First-principles data

formula	system	theory	remark	gauche defect count of the molecular tails [per cell]	avg. no. of bonds to substrate [per molecule]	mean bonding distance between sulfur in the molecule and germanium in the surface [Å]
bare rutile GeO2(110)	ordered monolayer of the thiol C4H10S (R-SH → RS* + H*, R = butyl, H* on a surface anion), 3.74 molecules per square nanometre, with 2 in the computational cell	rev-vdW-DF2	sensitive to the slab's thickness	0	1	2.34